transition-state theory on optB88-vdW//r²SCAN+rVV10 gives bis(ethylcyclopentadienyl)ruthenium adsorbed on a full inhibitor layer of butyltrihydroxysilane (bound by Si(nBu)(OH)3 → SiC4H11O3* + ½ H2; 5.4 per nm²), less one molecule per cell, on bare copper(111) (lateral cell area 1.48 nm², under 10 Pa of gas) (remark: not checked against measurements; the reference layer relaxed to a lower form; with estimated vibrations) a log10 of the equilibrium fractional coverage by the intact molecule, ignoring reactions (250 °C) of -7.8.
transition-state theory on optB88-vdW//r²SCAN+rVV10 gives bis(ethylcyclopentadienyl)ruthenium adsorbed on a full inhibitor layer of acetone (bound by acetone → C3H5O* + ½ H2; 3.4 per nm²), less one molecule per cell, on bare TiN(100) slab (lateral cell area 1.78 nm², under 10 Pa of gas) (remark: not checked against measurements; with estimated vibrations) a log10 of the equilibrium fractional coverage by the intact molecule, ignoring reactions (250 °C) of -2.5.
transition-state theory on rev-vdW-DF2//r²SCAN+rVV10 predicts that MoCl5 adsorbed on a full inhibitor layer of (dimethylamino)trimethylsilane (bound by SiMe3(NMe2) → SiC5H14N* + ½ H2; 2.2 per nm²), less one molecule per cell, on bare ruthenium(101̄0) (lateral cell area 0.92 nm², under 10 Pa of gas) (remark: not checked against measurements; its electronic state is in doubt; r2SCAN+rVV10's magnetism here may be an artefact; the inhibitors move aside, over an unknown barrier; with estimated vibrations) has a log10 of the equilibrium fractional coverage by the intact molecule, ignoring reactions (400 °C) of 0.0.
transition-state theory on rev-vdW-DF2//r²SCAN+rVV10 gives tetrakis(ethylmethylamido)hafnium adsorbed on a full inhibitor layer of butanethiol (bound by BuSH → C4H9S* + ½ H2; 6.1 per nm²) on bare tungsten(110) (lateral cell area 1.48 nm², under 10 Pa of gas) (remark: not checked against measurements; with estimated vibrations) a log10 of the equilibrium fractional coverage by the intact molecule, ignoring reactions (250 °C) of -12.6.
transition-state theory on ωB97M-V//r²SCAN+rVV10 gives RuO4 adsorbed on hydroxylated monoclinic HfO2(-111), with 2.3 terminal OH and 2.3 bridging OH per nm² (1.31 nm² cell, gas at 10 Pa) (remark: not checked against measurements) a log10 of the equilibrium fractional coverage by the intact molecule, ignoring reactions (250 °C) of -3.7.
transition-state theory on HSE06-D3(BJ)//r²SCAN+rVV10 predicts that (tert-butylimido)tris(dimethylamido)tantalum adsorbed on a full inhibitor layer of (dimethylamino)trimethylsilane (bound by SiMe3(NMe2) + H* → SiC3H9* + C2H7N; 2.8 per nm²), less one molecule per cell, on amorphous SiO₂ surface with an OH density of 4.1 nm⁻² (lateral cell area 1.45 nm², under 10 Pa of gas) (remark: not checked against measurements; one patch of a glass that a learned potential made; the slab has a lower form; with estimated vibrations) has a log10 of the equilibrium fractional coverage by the intact molecule, ignoring reactions (250 °C) of -8.3.
transition-state theory on r²SCAN+rVV10 gives H2O adsorbed on a full inhibitor layer of butylphosphonic acid (bound by BuPO3H2 + OH* → PC4H10O3* + H2O; 3.4 per nm²) on native oxide of molybdenum, modeled as amorphous MoO₃ with 4.1 OH per nm² (lateral cell area 1.46 nm², under 10 Pa of gas) (remark: this method missed its lab check on layers' densities and losses; one patch of a glass that a learned potential made) a log10 of the equilibrium fractional coverage by the intact molecule, ignoring reactions (250 °C) of -7.3.
transition-state theory on optB88-vdW//r²SCAN+rVV10 gives MoOCl4 adsorbed on Si(100)-(2×1) surface with one NH₂ and one H per dimer and all NH₂ groups aligned on one side of the row (lateral cell area 1.18 nm², under 10 Pa of gas) (remark: not checked against measurements; an electron probably moves on adsorption) a log10 of the equilibrium fractional coverage by the intact molecule, ignoring reactions (250 °C) of -0.1.
transition-state theory on r²SCAN+rVV10 predicts that MoCl5 adsorbed on a full inhibitor layer of butylphosphonic acid (bound by BuPO3H2 → PC4H10O3* + H*; 2.8 per nm²), less one molecule per cell, on wurtzite-type CoO(0001) surface with a bridging OH coverage of 5.7 nm⁻² (model of the native oxide of Co) (lateral cell area 1.40 nm², under 10 Pa of gas) (remark: not checked against measurements; its electronic state is in doubt; with estimated vibrations) has a log10 of the equilibrium fractional coverage by the intact molecule, ignoring reactions (400 °C) of 0.0.
transition-state theory on optB88-vdW//r²SCAN+rVV10 gives MoO2Cl2 adsorbed on a full inhibitor layer of iodoethane (bound by EtI → C2H5* + I*; 2.6 per nm²), less one molecule per cell, on bare molybdenum(110) (lateral cell area 1.54 nm², under 10 Pa of gas) (remark: not checked against measurements; its electronic state is in doubt; with estimated vibrations) a log10 of the equilibrium fractional coverage by the intact molecule, ignoring reactions (400 °C) of 0.0.
transition-state theory on ωB97M-V//r²SCAN+rVV10 gives tricarbonyl(trimethylenemethane)ruthenium adsorbed on Si0.5Ge0.5(100), with OH on each dimer's Si and H on its Ge, on alternate sides of the row (1.22 nm² cell, gas at 10 Pa) (remark: not checked against measurements; one random arrangement of the alloy) a log10 of the equilibrium fractional coverage by the intact molecule, ignoring reactions (250 °C) of -8.6.
transition-state theory on ωB97M-V//r²SCAN+rVV10 predicts that H2 adsorbed on amorphous Si3N4 with 4.3 NH2 and 4.3 NH per nm², carrying the product of N-H* + Ru(cymene)(chd) → N-Ru(cymene)(chd·H)* (lateral cell area 1.16 nm², under 10 Pa of gas) (remark: not checked against measurements; one patch of a glass that a learned potential made; the reference surface relaxed to a lower form; the slab has a lower form) has a log10 of the equilibrium fractional coverage by the intact molecule, ignoring reactions (250 °C) of -8.2.
transition-state theory on rev-vdW-DF2//r²SCAN+rVV10 predicts that tricarbonyl(trimethylenemethane)ruthenium adsorbed on a full inhibitor layer of aniline (bound by aniline + OH* → C6H6N* + H2O; 4.3 per nm²), less one molecule per cell, on amorphous InGaZnO₄ surface with an OH density of 6.9 nm⁻² (lateral cell area 1.16 nm², under 10 Pa of gas) (remark: not checked against measurements; one patch of a glass that a learned potential made; the slab has a lower form; with estimated vibrations) has a log10 of the equilibrium fractional coverage by the intact molecule, ignoring reactions (250 °C) of -9.0.